formula & space group & functional & inverse screening length [Å⁻¹] \\
\hline
rhombohedral GaIrO$_{3}$ & R-3, no. 148 & a fit to the RPA's screening (on r2SCAN's bands) & 1.49 \\
orthorhombic MgGa$_{2}$GeN$_{4}$ & Pmn2$_{1}$, no. 31 & a fit to the RPA's screening (on r2SCAN's bands) & 1.39 \\
trigonal Ga$_{2}$HfS$_{4}$ & P3m1, no. 156 & a fit to the RPA's screening (on r2SCAN's bands) & 1.26 \\
Ga4Sb2O9 & Pbam & a fit to the RPA's screening (on r2SCAN's bands) & 1.37 \\
triclinic Mg$_{7}$Be$_{15}$In$_{2}$Te$_{24}$ & P1, no. 1 & a fit to the RPA's screening (on r2SCAN's bands) & 1.16 \\
Yb2AlTaO6 & P21/c & a fit to the RPA's screening (on r2SCAN's bands) & 1.41 \\
hexagonal BTe & P6$_{3}$/mmc, no. 194 & a fit to the RPA's screening (on r2SCAN's bands) & 1.25 \\
hexagonal Mg$_{3}$ZrS$_{4}$ & P6$_{3}$/mmc, no. 194 & a fit to the RPA's screening (on r2SCAN's bands) & 1.28 \\
monoclinic HgZn$_{6}$O$_{7}$ & C2, no. 5 & a fit to the RPA's screening (on r2SCAN's bands) & 1.36 \\
PON & I212121 & a fit to the RPA's screening (on r2SCAN's bands) & 1.39 \\
monoclinic C$_{3}$H$_{10}$PO$_{3}$N & P2$_{1}$, no. 4 & a fit to the RPA's screening (on r2SCAN's bands) & 1.34 \\
rhombohedral BiAlO$_{3}$ & R-3, no. 148 & a fit to the RPA's screening (on r2SCAN's bands) & 1.28 \\
trigonal Al$_{4}$Si$_{3}$P$_{8}$ & P3m1, no. 156 & a fit to the RPA's screening (on r2SCAN's bands) & 1.23 \\
Zn2InGaO5 & P63/mmc & a fit to the RPA's screening (on r2SCAN's bands) & 1.40 \\
Rb3Bi7O9Te3 & P63 & a fit to the RPA's screening (on r2SCAN's bands) & 1.09 \\
YSbO3 & P21/c & a fit to the RPA's screening (on r2SCAN's bands) & 1.31 \\
orthorhombic Cd$_{3}$ZnO$_{4}$ & Pmn2$_{1}$, no. 31 & a fit to the RPA's screening (on r2SCAN's bands) & 1.28 \\
orthorhombic MgZnS$_{2}$ & Pna2$_{1}$, no. 33 & a fit to the RPA's screening (on r2SCAN's bands) & 1.23 \\
Bi2Mg3O6 & C2/m & a fit to the RPA's screening (on r2SCAN's bands) & 1.22 \\
kyawthuite (BiSbO$_{4}$) & C2/c, no. 15 & a fit to the RPA's screening (on r2SCAN's bands) & 1.38 \\
RuMgS₂ & #164 & a fit to the RPA's screening (on r2SCAN's bands) & 1.36 \\
rhombohedral Ta$_{2}$IrPtGaGe & R3m, no. 160 & a fit to the RPA's screening (on r2SCAN's bands) & 1.42 \\
monoclinic HgAl$_{2}$SiO$_{6}$ & C2, no. 5 & a fit to the RPA's screening (on r2SCAN's bands) & 1.42 \\
orthorhombic BeGaAlO$_{4}$ & Pnma, no. 62 & a fit to the RPA's screening (on r2SCAN's bands) & 1.49 \\
tetragonal ZnGa$_{2}$GeP$_{4}$ & I-42m, no. 121 & a fit to the RPA's screening (on r2SCAN's bands) & 1.24 \\
ZnAl$_{2}$O$_{4}$ spinel & Fd-3m, no. 227 & a fit to the RPA's screening (on r2SCAN's bands) & 1.49 \\
tetragonal YBi$_{3}$(AsO$_{4}$)$_{4}$ & P-4, no. 81 & a fit to the RPA's screening (on r2SCAN's bands) & 1.39 \\
orthorhombic Na$_{2}$HfGeO$_{5}$ & P2$_{1}$2$_{1}$2$_{1}$, no. 19 & a fit to the RPA's screening (on r2SCAN's bands) & 1.34 \\